Calculated properties

Task: estimate the r2SCAN + T-matrix and Boltzmann transport result for Ge on As's site in zinc-blende AlAs in F-43m (charge -1, no free-carrier scattering, 1e20 defects/cm³) (remark: this method missed its lab check on dopants that give free carriers; the change in the bonds probably reaches beyond the atoms calculated).
Answer: lattice thermal conductivity at 300 K (with only the defect's mass change) 100 W/(m K)